According to SevenNet-0 (machine-learned potential), the (11-20) surface of CoCu (R-3m) (3.7 Å film) has a surface energy σ of 2.05 J m⁻².